formula; symmetry; system; method; remark; energy relative to the P2/m order with 44% unlike pairs [meV/atom]
Mo2VZrN4; #10; P2/m-ordered, unlike-pair fraction 22%; N12; doubtful: it includes the strain energy of another functional's geometry; 4.285